Q: What does r²SCAN give for Ba4AuIn2 in I4/mmm?
A: The CIE 1976 lightness is 76, the CIE a* is 4, the b* value is 1 and the colour coordinate C* (CIELAB) is 4.